{"formula": "cyclo-C(CHCH3)CHCHCHCHCH adsorbed on Mo(111)", "xc": "rev-vdW-DF2", "minimum bond length from adsorbed-species carbon to surface molybdenum [Å]": 2.31, "minimum bond length from adsorbed-species hydrogen to surface molybdenum [Å]": 2.15, "longest C–C bond in the adsorbed species [Å]": 1.53}